DFT results

Within optPBE-vdW, antimony incorporated on the arsenic sublattice (SbAs) in chalcopyrite CdGeAs2 (substituted fraction x = 1/16) (remark: doubtful: it includes the strain energy of another functional's geometry) is found to have a substitution energy of 0.32 eV.